{"compound": "clean copper (111) surface", "system": "reaction [CHO2]* + Hf(NMe2)4 → NMe2* + [CHO2]Hf(NMe2)3* (Hf(NMe2)4 = tetrakis(dimethylamido)hafnium) at a full inhibitor layer of HCOOH (bound by HCOOH → CHO2* + ½ H2; 6.7 per nm²), 1.48 nm² cell, gas at 10 Pa", "method": "transition-state theory on optB88-vdW//r2SCAN+rVV10", "remark": "not checked against measurements; from a constrained structure, not a true saddle; with estimated vibrations", "log10 of the rate constant of the reaction from the adsorbed state in s⁻¹ (250 °C)": 2.5}
{"compound": "bare Co(0001)", "system": "reaction [C2H5O]* + Ru(EtCp)2 → EtCp* + [C2H5O]Ru(EtCp) (Ru(EtCp)2 = bis(ethylcyclopentadienyl)ruthenium) at a full inhibitor layer of ethanol (bound by EtOH → C2H5O* + ½ H2; 5.4 per nm²), 1.47 nm² cell, gas at 10 Pa", "method": "transition-state theory on optB88-vdW//r2SCAN+rVV10", "remark": "not checked against measurements; a higher saddle may lie on the way; an inhibitor lifts off the surface, over an unknown barrier; an unconfirmed saddle; with estimated vibrations", "log10 of the rate constant of the reaction from the adsorbed state in s⁻¹ (250 °C)": -17.5}
{"compound": "amorphous HfO2 with 6.7 OH per nm²", "system": "reaction [C11H19O2]* + HfCp(NMe2)3 → NMe2* + [C11H19O2]Hf(C5H5)(NMe2)2* (HfCp(NMe2)3 = (cyclopentadienyl)tris(dimethylamido)hafnium) at a full inhibitor layer of 2,2,6,6-tetramethyl-3,5-heptanedione (enol) (bound by Hthd + OH* → C11H19O2* + H2O; 1.7 per nm²), less one molecule per cell,, 1.19 nm² cell, gas at 10 Pa", "method": "transition-state theory on ωB97M-V//r2SCAN+rVV10", "remark": "not checked against measurements; from a constrained structure, not a true saddle; one patch of a glass that a learned potential made; with estimated vibrations", "log10 of the rate constant of the reaction from the adsorbed state in s⁻¹ (250 °C)": -14.5}
{"compound": "α-cristobalite SiO2(101) with a surface OCH3 density of 4.9 nm⁻²", "system": "reaction SiMe3(NMe2) → SiMe3* + NMe2* (opening one of the surface's Si-O bonds; SiMe3(NMe2) = (dimethylamino)trimethylsilane), 1.63 nm² cell, gas at 10 Pa", "method": "transition-state theory on optB88-vdW//r2SCAN+rVV10", "remark": "r2SCAN+rVV10 missed its lab check on sticking probabilities; a lower path may exist; a lower, reacted state exists; with estimated vibrations", "log10 of the rate constant of the reaction from the adsorbed state in s⁻¹ (250 °C)": -22.4}